Computed values

Formula; Symmetry; System; Functional; Remark; Result; measured
tetragonal SrSbS2F; P4/nmm, #129; -; r2SCAN+rVV10 shifted to the HSE06 gap; -; α at 589 nm (direct transitions only) 60 per μm; -
CaMn5O7; P21/m; -; r2SCAN+U; -; "stiffness coefficient c44 60.1 GPa; stiffness coefficient c55 46.9 GPa; stiffness coefficient c66 47.6 GPa; stiffness coefficient c15 -19.9 GPa; stiffness coefficient c25 -10.1 GPa; stiffness coefficient c35 -17.9 GPa"; -
Y3PtIn3Sn2; P-62m; neutral Sn vacancy, Sn-rich; r²SCAN; -; defect formation energy (no ionic relaxation) 1.63 eV; -
monoclinic AuU(PO4)2; C2/m, #12; 197Au Mössbauer spectrum; r²SCAN; -; "gold quadrupole splitting Δ -3.52 mm/s; electric field gradient Vzz at Au -32.9 ×10²¹ V/m²; Au-site field-gradient asymmetry parameter 0.22"; -
orthorhombic Rb2LiMnBr5; Cmc21, #36; -; r2SCAN+U+rVV10; -; average manganese spin moment with its induced spin polarisation included 5 μ_B; -
tetragonal CaScPt2Al; I-4m2, #119; -; r²SCAN; -; "electric field gradient Vzz at Pt -30.0 ×10²¹ V/m²; Pt-site field-gradient asymmetry parameter 0.98"; -
rhombohedral La4PdAgAu2; R-3m, #166; 197Au Mössbauer spectrum; r²SCAN; -; "gold quadrupole splitting Δ 0.15 mm/s; electric field gradient Vzz at Au 1.41 ×10²¹ V/m²; Au-site field-gradient asymmetry parameter 0.00"; -
A15 V3Si; -; -; HSEsol; -; E_f -0.6 eV/atom; formation enthalpy = -37 kcal/mol (A15, 298 K)
GdIr2; Fd-3m; 193Ir Mössbauer spectrum; r²SCAN; -; "iridium quadrupole splitting Δ -3.50 mm/s; electric field gradient Vzz at Ir -22.7 ×10²¹ V/m²; Ir-site field-gradient asymmetry parameter 0.00"; -
monoclinic Ba2Si3O8; P21/c, #14; vacancy on the oxygen sublattice (V_{O}), 4e site at (0.23, 0.23, 0.48), most favorable growth conditions for the defect; r2SCAN with HSE06 band edges; further charges may be stable; E_f(q = +2, EF = E_VBM) -4.90 eV; -
trigonal AuSb4Te7; P-3m1, #164; -; r2SCAN+rVV10; -; "electric field gradient Vzz at Au 2.39 ×10²¹ V/m²; Au-site field-gradient asymmetry parameter 0.00; Au quadrupolar coupling magnitude 31.6 MHz; position of the highest-frequency peak in the gold NQR spectrum 15.8 MHz"; -
monoclinic Pt2Cu3Zn4; C2/m, #12; -; r²SCAN; -; "electric field gradient Vzz at Pt 6.51 ×10²¹ V/m²; Pt-site field-gradient asymmetry parameter 0.54"; -
orthorhombic CrCo2Pd6; Fmmm, #69; -; r2SCAN + SOC; -; "magnetocrystalline anisotropy constant 0.86 MJ/m³; MCA energy 0.23 meV per magnetic atom"; -
triclinic Na2Ir(OH)6; P-1, #2; -; r2SCAN+rVV10; -; "Ir quadrupolar coupling magnitude 659 MHz; position of the highest-frequency peak in the iridium NQR spectrum 351 MHz"; -
monoclinic Na2Ca3BiO6; C2/m, #12; -; r²SCAN; -; volume per atom 14 Å³/atom; -
VTeS2; P2/m; -; r2SCAN + SOC; -; "magnetocrystalline anisotropy constant 0.22 MJ/m³; MCA energy 0.12 meV per magnetic atom"; -
tetragonal CaRhPtGe2; I-4m2, #119; -; r²SCAN; -; "electric field gradient Vzz at Pt 0.22 ×10²¹ V/m²; Pt-site field-gradient asymmetry parameter 0.00"; -
orthorhombic Cu2CdSnTe2S2; Fmm2, #42; -; HSE06 + SOC; -; "Sc (undoped, 300 K) -680 uV/K; Sc (undoped, 600 K) -367 uV/K; Sc (undoped, 900 K) -268 uV/K"; -
monoclinic Ba3Si4P6; P21/m, #11; -; r2SCAN + SOC; The undoped crystal's own electrons and holes change the coefficient by 10 μV/K or more up to 10¹⁹ per cm³ at 900 K, and the second set's often at heavier doping and lower temperature too. Those values hang on the gap, and on giving electrons and holes the same relaxation time. r2SCAN usually makes a gap too narrow. HSE06 gives these bands a gap of 1.08 eV; Seebeck coefficient S (undoped, DOS scattering, 300 K) 30 uV/K; -
triclinic BaV8O21; P-1, #2; gadolinium-on-barium substitution (Gd_{Ba}), at the allowed chemical potentials that minimize its formation energy; r2SCAN with HSE06 band edges; further charges may be stable; midgap formation energy 1.10 eV; -
tetragonal MnPt6In; P4/mmm, #123; -; r2SCAN + SOC; -; "magnetocrystalline anisotropy constant 0.57 MJ/m³; MCA energy 0.44 meV per magnetic atom; anisotropy field 3.2 T; magnetic hardness parameter √(K/(μ₀M_s²)) 1.89; upper bound on (BH)_max 39 kJ/m³"; -
orthorhombic ZrTi2Cu; Immm, #71; -; r²SCAN; -; "magnetic moment at the Ti site 0.64 μ_B; magnetic moment at the Cu site 0.03 μ_B"; -
Ti0.8Ta0.2O2.1 on Si; -; -; r2SCAN with hybrid band edges; "a learned potential made the glass; this method failed its lab check"; conduction-band offset ΔEc (barrier for electrons) 0.443 eV; -
Pm-3m FeCo(110) on I23 Bi12GeO20(110); -; -; r2SCAN+rVV10 with HSE06 band edges; this method failed a lab check: a barrier's change between two metals on one substrate; ΦBn 0.86 eV; -